{"compound": "cobalt aluminide", "space_group": "Pm-3m", "system": "He bound to the Co vacancy, helium with 8 Al and 6 Co in its coordination shell", "method": "DFT-r2SCAN", "remark": "run without spin, though r2SCAN would give the crystal moments", "vibrational energy ħω of He in the fixed host (lowest of three modes) [meV]": 67, "vibrational energy ħω of He in the fixed host (middle of three modes) [meV]": 67, "vibrational energy ħω of He in the fixed host (highest of three modes) [meV]": 67}